crystal & space group & case & functional & result \\
\hline
disilicon tritelluride & P$\bar{3}$1m & under +1.5% shear between [1$\bar{1}$00] and [11$\bar{2}$0] & r2SCAN+rVV10 & mean nearest-neighbour distance 2.533 Å; shortest Si–neighbor distance in the first coordination shell 2.286 Å; largest Si–ligand distance in the first coordination shell 2.860 Å \\
W5Ta4Co & P4/mmm & on the lattice of Nb5Ta4Co & PBEsol & mean nearest-neighbour distance 2.776 Å; mean radius of the first coordination shell around the tungsten site 2.797 Å \\